| Compound | Space group | System | Theory | Remark | Result |
|---|---|---|---|---|---|
| Ta$_{3}$Si$_{5}$C$_{8}$ | P3m1, no. 156 | - | AM05 | - | density of states within about 0.4 eV of the Fermi level 0.310 states/eV per atom |
| purple gold (Al$_{2}$Au) | - | substitutional sodium impurity at the aluminum site ($\mathrm{Na_{Al}}$), with 3.12% sodium | r2SCAN | - | lattice constant a 6.030 Å; mean distance from the doped site to its 4 nearest neighbours 2.728 Å; change in volume per atom 0.966 % |
| In$_{2}$Ag$_{2}$MgBa | P$\bar{3}$m1, no. 164 | - | M06-SX | - | density of states within about 0.4 eV of the Fermi level 0.373 states/eV per atom |
| SnZrS$_{4}$ | C2/c, no. 15 | 2D sheet, 2 ML | HSE06+D3 | - | calculated band gap 1.84 eV |
| BeHg3S4 | Cm | - | r²SCAN+D3(BJ)-ATM | - | calculated widest gap near the Fermi level 0.560 eV; calculated gap between filled and empty levels 0.560 eV |
| MoTaSi | - | thin film exposing the (010) face, ~12 Å thick ({100} of the parent tetragonal lattice), outermost Ta replaced by Ti | PBEsol | - | density of states within about 0.2 eV of the Fermi level 0.782 states/eV per atom; spin polarisation near the Fermi level 7.82 %; largest spin moment on one atom 0.378 μB |
| NiRh$_{4}$ | R$\bar{3}$m, no. 166 | (10$\bar{1}$1) surface plane, t$_{film}$ = 9.2 Å | r2SCAN | doubtful | surface energy 2.54 J/m2 |
| ordered Mg$_{0.2}$Cd$_{0.8}$O | I$\bar{4}$, no. 82 | - | PBEsol | - | lowest optical phonon at the zone centre (negative if imaginary) 77.87 cm⁻¹ |